DFT results

amorphous indium gallium zinc oxide with an atomic ratio of In:Ga:Zn = 2:1:1, O vacancy (charge +1; the missing O was bonded to 3 In and 1 Zn; nearest metals In at 2.1 Å, Zn at 2.2 Å, In at 2.2 Å, In at 2.6 Å and Ga at 3.3 Å) by LAK on r2SCAN geometries (remark: not checked against measurements; a learned potential made the glass; it may ionize in a larger cell; this form is never the stable one in HSE06) => standard deviation of the whole ESR pattern from In, Ga and H hyperfine splittings 208.8 mT, standard deviation of the whole ESR pattern from In, Ga and H hyperfine splittings (without the nucleus that adds most) 132.6 mT, participation ratio of the spin (as a share of a cell of about 170 atoms) 0.105
bare W(110), full inhibitor layer of p-toluidine (bound by toluidine → C7H8N* + ½ H2), 1.48 nm² cell, 2.0 molecules per nm² by optB88-vdW//r2SCAN+rVV10 (remark: r2SCAN+rVV10 missed its lab check on layers' densities and losses) => mean reaction energy per molecule -2.27 eV, reaction energy of putting back the most weakly held molecule -1.46 eV
single Mo adatom on the Ru_0.75Ga_0.25 top layer of Ru(0001) by transition-state theory on RPBE with PBEsol's prefactor (remark: not checked against measurements; the added element's arrangement is assumed) => rate per path of hopping in the easiest direction (25 °C) 6.7e-08 s⁻¹, rate per path of hopping in the easiest direction (100 °C) 0.00061 s⁻¹, rate per path of hopping in the easiest direction (250 °C) 20 s⁻¹, rate per path of hopping in the easiest direction (400 °C) 6200 s⁻¹
gallium arsenide, Ni interstitial (Ni_i), total magnetization (μB): 1 for q = +1, 0 for q = 0, metastable minimum for q = 0 by HISS => mass-weighted displacement ΔQ between the charge states (+1/0) 10.50 amu^½ Å, largest displacement of an atom between the charge states (+1/0) 1.32 Å
HfCl4 adsorbed on fluorinated monoclinic HfO2(-111), with 18.3 F per nm², coverage 0.76 per nm², intact by ωB97M-V//r2SCAN+rVV10 (remark: not checked against measurements; partly dissociated, with a bond stretched by over 18%; the surface is metastable, as it has a lower form; a bond of the surface opens) => adsorption energy (negative if bound) -1.14 eV
breakdown of the acetylacetonate complex Al(N(CH3)2)2(acac) into Al(N(CH3)2)(acac) and N(CH3)2 (all adsorbed) on the aluminum/rhodium-terminated (110) face of RhAl, acac: acetylacetonate by harmonic transition-state theory on r2SCAN+rVV10//rev-vdW-DF2 (remark: the same calculation in rev-vdW-DF2 missed its lab check on barriers) => log10 of the forward rate constant in s⁻¹ (200 °C) 8.4, log10 of the forward rate constant in s⁻¹ (300 °C) 9.5, log10 of the forward rate constant in s⁻¹ (400 °C) 10.2, log10 of the backward rate constant in s⁻¹ (300 °C, per site at unit coverages) 4.7, log10 of the reaction probability per collision from the gas (300 °C) 0.0
polar orthorhombic (space group No. 29) ZrO2 with Sn on 6.25% of cation sites and uncompensated V_O on 3.12% of the O sublattice, relaxed lattice parameters and positions (zero stress), one Zr30Sn2O62 SQS, no configurational averaging by r2SCAN+rVV10 => mean Bader charge of Sn 1.45 e, mean Bader charge of Zr 2.68 e, mean Bader charge of O -1.34 e
indium gallium oxide (amorphous, 3 In per 1 Ga), In atom (with a share of the trapped electrons; neighbours O at 2.05, 2.12 and 2.13 Å; nearest metal In at 2.84 Å; 2.87 Å from the defect) at interstitial H (charge -1; as a hydroxyl; nearest metals In at 2.6 Å, In at 2.7 Å, In at 2.8 Å, In at 2.9 Å and In at 3.1 Å) by LAK ΔSCF on r2SCAN geometries (remark: not checked against measurements; a learned potential made the glass; it may ionize in a larger cell; metals trap two of the electrons, and in HSE06 such forms are almost never as stable as charge +1; without the cell's charged background, about 0.2 eV higher per unit of positive charge) => core-level In 3d binding-energy shift (relative to its element's mean in the defect-free film) -0.62 eV
single In_Si defect 4.6 Å beneath the Si-terminated NiSi2(111) surface by BEEF-vdW on rescaled rev-vdW-DF2 geometries (remark: the same calculation in rev-vdW-DF2 missed its lab check on pure metals) => substitution energy (In taken from gaseous InH3 minus 3/2 H2, Si returned to solid Si) -1.05 eV
splitting of a free TaI2 molecule into neutral TaI and I fragments by ωB97M-V//ωB97X-D3(BJ) (remark: not checked against measurements; includes a large, rough spin-orbit shift; a ground state's spin is unsure) => bond dissociation energy at 0 K 3.85 eV
4H-silicon carbide, carbon divacancy (Vac_C–Vac_C), 4H polytype, charge +1, spin 1/2, on the hexagonal site of C and the quasi-cubic site of C, about Cs symmetry, nucleus: C with 4 Si at 1.88 to 1.89 Å, 4.69 Å from the atom with the most spin, mean of 2 alike by r2SCAN on HSE06 geometries => net spin on the atom (in its Voronoi cell) 0.012 electrons
indium zinc oxide (amorphous, 1 In per 1 Zn), O atom (neighbours Zn at 1.92 Å (which has 4 O), In at 2.15 Å (5 O), In at 2.39 Å (6 O), In at 2.41 Å (6 O)), pristine, quenched model 4, 1 eV broadening, energies calibrated against the measured ZnO peak by r2SCAN with half a core hole (remark: such values missed their lab check; a learned potential made the glass) => onset of the O K-edge absorption (where the cross-section reaches 0.25 Mb) 531.02 eV, centroid of the O K-edge absorption (over 528 to 548 eV) 538.14 eV, peak energy of the O K-edge absorption (1st of 3 peaks) 533.2 eV, peak energy of the O K-edge absorption (2nd of 3 peaks) 536.7 eV, peak energy of the O K-edge absorption (3rd of 3 peaks) 539.4 eV
cubic copper [Fm-3m, no. 225], (111) cleavage through a layer of interstitial H, 18.09 H atoms/nm² (1 per primitive in-plane cell), charge-neutral supercell, cleaved between atomic layers 2.06 Å apart by r²SCAN => traction (at a rigid opening of 2.2 Å) 1.90 GPa
gas-phase dissociative electron attachment e⁻ + GaHMe2 → GaHMe + CH3⁻ by r2SCAN-D4//ωB97X-D3(BJ) (remark: not checked against measurements) => thermochemical threshold energy at 0 K 3.11 eV
α-cristobalite SiO2(101) with 4.9 single silanols per nm², etch step (*O)2GeF2 + H2O(g) → (*O)GeF2(OH) + *OH (H2O breaking the Ge-O back bond; once the site has reacted with 1 HF; Ge in place of the reacting Si atom), 1.63 nm² cell by transition-state theory on HSE06-D3(BJ)//r2SCAN+rVV10 (remark: r2SCAN+rVV10 missed its lab check on barriers) => log10 of the rate of crossing the barrier in s⁻¹ (from the gas at 1 Torr, per free site, 25 °C) -2.5, log10 of the rate of crossing the barrier in s⁻¹ (from the gas at 1 Torr, per free site, 250 °C) -1.0, log10 of the rate of crossing the barrier in s⁻¹ (from the gas at 1 Torr, per free site, 600 °C) -0.1, log10 of the rate constant of crossing the barrier in s⁻¹ (from the adsorbed state, 25 °C) 3.1, log10 of the rate constant of crossing the barrier in s⁻¹ (from the adsorbed state, 250 °C) 7.2, log10 of the rate constant of crossing the barrier in s⁻¹ (from the adsorbed state, 600 °C) 9.4
gas-phase dissociative ionization e⁻ + GaMe(NMe2) → GaMe⁺ + NMe2 + 2 e⁻ by B2GP-PLYP-D3(BJ)//ωB97X-D3(BJ) (remark: not checked against measurements) => thermochemical threshold energy at 0 K 9.39 eV
SiI2OC(CH3)(CHC(CH3)(O)) adsorbed on Si-terminated MnP-type RhSi(011) (axes b < a < c) by rev-vdW-DF2 => O-Si bond length within the adsorbate 1.66 Å, longest Si-I bond length within the adsorbate 2.86 Å
gas-phase reaction Mo(CO)5(thf) → Mo(CO)5 + THF, thf: tetrahydrofuran by a collision-limit estimate on ωB97M(2)//PBE0-D3(BJ) (remark: not checked against measurements) => log10 of an upper bound on the high-pressure rate constant in s⁻¹ (200 °C) 6.0, log10 of an upper bound on the high-pressure rate constant in s⁻¹ (300 °C) 8.2, log10 of an upper bound on the high-pressure rate constant in s⁻¹ (400 °C) 9.8
reaction Ni(CH2CHCH2)Cp(g) + 13/5 Al(C2H5)3(g) → NiAl(s) + 8/5 Al(C2H5)2Cp(g) + 23/5 C2H4(g) + 33/10 H2(g) by r2SCAN+rVV10//rev-vdW-DF2 (remark: this method missed its lab check, putting depositions too far uphill) => electronic reaction energy 2.57 eV, reaction free energy with each gas at 1 bar (200 °C) -1.70 eV, reaction free energy with each gas at 1 bar (300 °C) -2.43 eV, reaction free energy with each gas at 1 bar (400 °C) -3.15 eV
bare β-Si3N4(0001), surface N atom (bonded to N and 2 Si; 0.9 Å below the adsorbate-free surface's top heavy atom) beside adsorbed atomic O, coverage 0.67 per nm² by PBEsol ΔSCF on r2SCAN+rVV10 geometries (remark: its lab check passed, but had no case like this; the surface is metastable, as it has a lower form; a bond of the surface opens) => core-level N 1s binding energy (from the vacuum level of the adsorbate-free surface, calibrated to one measured line) 404.17 eV, core-level N 1s binding-energy shift (relative to the substrate's own line) 1.36 eV
amorphous indium gallium zinc oxide with an atomic ratio of In:Ga:Zn = 2:1:2, In atom (bonded to 7 O; 3.54 Å from the defect) at interstitial H (charge -1; as H on metal; nearest metals Ga at 1.7 Å, In at 1.9 Å, In at 3.0 Å, Ga at 3.0 Å and In at 3.2 Å) by LAK on r2SCAN geometries (remark: such values missed their lab check, which had only other elements; a learned potential made the glass; usually not the lowest form at this charge) => quadrupole coupling C_Q of ¹¹⁵In -138 MHz
*SiCl2I → *SiCl2 + *I on Mo3Si(110) (Si-terminated) by r2SCAN+rVV10//rev-vdW-DF2 (remark: not checked against measurements) => reaction energy (each species adsorbed separately) -0.05 eV
hydroxylated anatase TiO2(001), with 4.7 terminal OH per nm², N atom (in C11H24HfN3; bonded to 2 C and Hf; N-C 1.44 to 1.45 Å, N-Hf 2.01 Å) of reacted HfCp(NMe2)3 (turned into C11H24HfN3 (with H from the slab, on O)), coverage 0.78 per nm² by PBEsol ΔSCF on r2SCAN+rVV10 geometries (remark: its lab check passed, but had no case like this; the real surface's full reconstruction is left out; other products may be lower) => core-level N 1s binding energy (from the vacuum level of the adsorbate-free surface, calibrated to one measured line) 402.92 eV
reaction TiCpCl* → TiCl* + (Cp)* on N/Ti-terminated TiN(100) by harmonic transition-state theory on RPBE//rev-vdW-DF2 => log10 of the forward rate constant in s⁻¹ (200 °C) -8.7, log10 of the forward rate constant in s⁻¹ (300 °C) -4.7, log10 of the forward rate constant in s⁻¹ (400 °C) -1.9, log10 of the backward rate constant in s⁻¹ (300 °C, per site at unit coverages) 11.8